Simulation summary

C16H21NOTi (P-1) by r²SCAN+rVV10 → C 2p PDOS per atom integrated over occupied states 2.9, DOS-weighted average of E − E_VBM over occupied C 2p states -5.10 eV, O 2p PDOS per atom integrated over occupied states 4.1, DOS-weighted average of E − E_VBM over occupied O 2p states -6.14 eV